Computed values

Q: What does PBEsol on HSE06 geometries give for hafnium-site titanium (Ti_Hf) in monoclinic HfO2 (space group P21/c, monoclinic) (charge -2, spin 1, about C1 symmetry, nucleus: Ti with 7 O at 2.14 to 2.34 Å, part of the defect and with the most spin) (remark: transition-metal guests' couplings missed their lab check; the orbital term is left out, and may be large)?
A: The axial component of the ⁴⁷Ti hyperfine tensor, (A∥ − a_iso)/2 is -2.93 MHz.

Task: estimate the HSE06 result for oxygen-site fluorine (F_O) in rutile TiO2 (space group P42/mnm, tetragonal) (charge 0, spin 1/2, about Cs symmetry, nucleus: Ti with 6 O at 1.88 to 2.01 Å, 2.84 Å from the atom with the most spin) (remark: hardly checked against measurements for such a metal; the orbital term is left out, and may be large).
Answer: axial component of the ⁴⁷Ti hyperfine tensor, (A∥ − a_iso)/2 -1.32 MHz